Simulation summary

Task: estimate the DFT-PBEsol result for scheelite-type calcium molybdenum oxide (uniaxially strained by +3% along [110]).
Answer: energy relative to the unstrained cell 3.252 meV/atom and uniaxial stress, positive in tension 2.651 GPa

Task: estimate the DFT-r2SCAN result for K2RbBiF6 (R3).
Answer: volume 20.7 Å³/atom